DFT results

Task: estimate the rev-vdW-DF2//r²SCAN+rVV10 result for the reaction Ru(dmbd)(CO)2* + H2 → RuH(CO)2(dmbd·H)* (and then RuC8H12O2 leaves to the gas) on amorphous TiO2 with 4.1 OH per nm², carrying the product of Ru(dmbd)(CO)3 → Ru(dmbd)(CO)2* + CO (1.46 nm² cell) (remark: not checked against measurements; a lower path may exist; one patch of a glass that a learned potential made; the saddle may be that of another motion).
Answer: activation energy from the adsorbed state 0.82 eV and saddle-point energy relative to the isolated reactants 0.63 eV

Task: estimate the r²SCAN+rVV10 result for the reaction toluidine → C7H8N* + H* (by C-H scission; toluidine = p-toluidine) on bare Ru(0001) surface (1.01 nm² supercell) (remark: this method missed its lab check on barriers).
Answer: activation energy from the adsorbed state 0.85 eV and saddle-point energy relative to the isolated reactants -2.76 eV

Q: What does rev-vdW-DF2//r²SCAN+rVV10 give for the reaction [C4H12NSi]* + Mo(C6H6)2 → [C4H12NSi]Mo(C6H6)* + C6H6 at a full inhibitor layer of bis(dimethylamino)dimethylsilane (bound by SiMe2(NMe2)2 + H* → SiC4H12N* + C2H7N; 2.1 per nm²), less one molecule per cell, on amorphous SiO2 with 4.1 OH per nm² (1.45 nm² cell) (remark: not checked against measurements; from a constrained structure, not a true saddle; one patch of a glass that a learned potential made; the reference layer relaxed to a lower form; the slab has a lower form)?
A: The activation energy from the adsorbed state is 2.64 eV.

Q: What does r²SCAN+rVV10 give for the ligand transfer O* + SOCl2 → O-SOCl* + Cl*, which hands Cl to a top Hf atom (originally bonded to 5 O) on bare amorphous HfO2 surface (1.19 nm² surface cell) (remark: not checked against measurements; no saddle was found; one patch of a glass that a learned potential made; the barrier from the intact adsorbed state is unknown)?
A: The transition-state energy relative to the initial state of the path is 0.00 eV.

Q: What does r²SCAN+rVV10 give for the etch step (*Ge)2(*GeCl)GeCl → (*Ge)2GeCl2 + *Ge (Cl moving from its neighbour; once the site has reacted with 1 Cl2) on clean Ge(100)-p(2×2) with buckled dimers (1.28 nm² surface cell) (remark: this method missed its lab check on barriers)?
A: The energy barrier is 1.45 eV.

Q: What does HSE06-D3(BJ)//r²SCAN+rVV10 with a ωB97M-V cluster correction give for the etch step (*N)2(*NH)SiCl + H2O(g) → (*N)2SiCl(OH)···*NH2 (H2O adding across the Si-N back bond (to *NH)) on β-Si3N4(0001) with 6.0 × 10¹⁴ NH2/cm² and 6.0 × 10¹⁴ NH/cm² (1.50 nm² surface cell) (remark: r2SCAN+rVV10 missed its lab check on barriers)?
A: The activation barrier relative to the adsorbed reactants is 1.94 eV and the ΔE_TS vs. isolated reactants is 1.54 eV.

Q: What does rev-vdW-DF2//r²SCAN+rVV10 give for the etch step (*Si)2(*SiF)Si• + COF2(g) → (*Si)2(*SiF)SiF + COF(g) (the dangling bond taking F from COF2) on Si(100)-(2×1):F with one F on each dimer atom (1.18 nm² surface cell) (remark: r2SCAN+rVV10 missed its lab check on barriers; its electronic state is in doubt; semilocal DFT tends to lower or remove radicals' barriers)?
A: The activation barrier relative to the adsorbed state is 1.04 eV, the ΔE_TS (relative to the separated reactants) is 0.70 eV, the reverse activation barrier relative to the adsorbed products is 1.35 eV and the maximum energy climb along the path through desorption, from any state to a later one is 1.04 eV.

Task: estimate the rev-vdW-DF2//r²SCAN+rVV10 result for the reaction C4H9S* → C4H9* + S* at a full inhibitor layer of butanethiol (bound by BuSH → C4H9S* + ½ H2; 5.6 per nm²) on pristine TiN(100) (1.78 nm² supercell) (remark: r2SCAN+rVV10 missed its lab check on layers' densities and losses).
Answer: reaction barrier 2.46 eV